Pt2Tl2O7 pyrochlore; r²SCAN; highest polar longitudinal frequency: 679 cm-1
MnCsF4 [P4/n]; r2SCAN+U and HSE06; highest polar longitudinal frequency: 687 cm-1
BaGd2NiO5 [Immm]; r2SCAN+U and HSE06; highest polar longitudinal frequency: 769 cm-1
Ca2Sr2As2O [I4/mmm]; r2SCAN and r2SCAN+rVV10; highest polar longitudinal frequency: 431 cm-1
UNa4O5 [I4/m]; r²SCAN; highest polar longitudinal frequency: 688 cm-1
TaFe3Sr3Si2O14 [P321]; r2SCAN+U and HSE06; highest polar longitudinal frequency: 1016 cm-1
YCrTeO6 [P-31c]; r2SCAN+U and HSE06; highest polar longitudinal frequency: 750 cm-1
TaAgO2F2 [P2_1/m]; r²SCAN; highest polar longitudinal frequency: 918 cm-1
SnCr2MnO6 [R3]; r2SCAN+U and HSE06; highest polar longitudinal frequency: 704 cm-1
MnMgTeO6 [P312]; r2SCAN+U and HSE06; highest polar longitudinal frequency: 757 cm-1
MgBi2F12 [P-1]; r2SCAN and r2SCAN+rVV10; highest polar longitudinal frequency: 624 cm-1
HfAg2S3 [Cmce]; r²SCAN; highest polar longitudinal frequency: 340 cm-1